| formula | case | method | remark | log10 of the uptake selectivity for W(110) over Si<sub>3</sub>N<sub>4</sub> (ratio of rates) at 150 °C | log10 of the uptake selectivity for W(110) over Si<sub>3</sub>N<sub>4</sub> (ratio of rates) at 250 °C | log10 of the uptake selectivity for W(110) over Si<sub>3</sub>N<sub>4</sub> (ratio of rates) at 350 °C |
|---|---|---|---|---|---|---|
| bare W(110) versus amorphous Si3N4 with 4.3 NH2 and 4.3 NH per nm² | initial uptake of tetrakis(dimethylamido)hafnium after the inhibitor 1,2,4-triazole (100 Pa; a full layer wherever it stays), precursor at 10 Pa | transition-state theory on rev-vdW-DF2//r²SCAN+rVV10 (no better than guessing on published processes) | this method missed its lab check on sticking probabilities; first steps on ideal surfaces, not a film's selectivity; one patch of a glass that a learned potential made; the slab has a lower form; this approach missed its lab check on selectivity; uptake on W(110) may be too high | 3.5 | 3.4 | 2.9 |